Simulation summary

| formula | symmetry | system | theory | strain energy per atom [meV per atom] | mean in-plane normal stress in the tension-positive convention [GPa] |
|---|---|---|---|---|---|
| AgNa₂Cl₃ | Immm | +2% (001) biaxial strain | PBEsol+D3(BJ) | 2.606 | 1.118 |